compound; symmetry; case; functional; remark; surface energy σ [J/m2]; expt.
cubic BaF₂(111) surface; Fm3̄m, No. 225; d_slab = 10.9 Å; LDA; doubtful: it includes the strain energy of another functional's geometry; 0.42; surface energy = 0.28 J/m² ((111) face, extrapolated to 0 K, cleavage or contact angle)
Ag₂CuSn(010) surface; P2₁/m, No. 11; d_slab = 6.9 Å; r²SCAN; doubtful: it includes the strain energy of another functional's geometry; 0.74; -
C40 TaSi2; P6422; (0001) surface, 4.4 Å film; PET-OMat-S (machine-learned potential); -; 1.96; -
monoclinic HfO₂(001) surface; -; d_slab = 5.2 Å; AM05; doubtful: it includes the strain energy of another functional's geometry; 1.35; -